DFT results

formula & symmetry & system & functional & remark & result \\
\hline
RbZnP (rubidium zinc phosphide) & P-6m2 & - & DFT-PBEsol & - & V/N 25.5 Å³/atom \\
Zn2ScPd2 intermetallic & C2/m & - & BEEF-vdW & - & near-Fermi-level density of states (DOS, window half-width ≈ 0.2 eV) 0.462 states/eV per atom \\
BeZn3S4 (beryllium zinc sulfide) & P-43m & - & DFT-PBEsol & - & conduction-band effective mass 0.23 m_0 \\
Mg2Zn2SSe3 & Pmm2 & - & DFT-PBEsol & - & relative permittivity ε_r (electronic contribution, averaged over directions) 5.742; direction-averaged n(0) 2.396 \\
As3Ga5N2 & R3m & under an applied pressure of 6 GPa & DFT-PBEsol & - & lowest zone-center optical phonon frequency (negative if imaginary) 39.34 cm^-1 \\
ScRhNi2 intermetallic & P4/mmm & - & DFT (LDA) & doubtful; without LO-TO splitting & highest phonon wavenumber at q = 0 (without LO–TO splitting) 284 cm^-1 \\
Ca2SnTe3 & P-3m1 & - & DFT (LDA) & - & conduction-band effective mass 0.42 m_0 \\
Al4As3GaN2 & I-4m2 & - & DFT-PBEsol & - & V/N 16.8 Å³/atom \\